DFT results

B3LYP-D4/C-PCM with no outer waters predicts that the [Ir(OH)3(H2O)3] species in an aqueous medium (geometry: octahedral, multiplicity: 1) has a bond length from Ir to hydroxide of 2.012 Å and a bond length from Ir to water of 2.145 Å.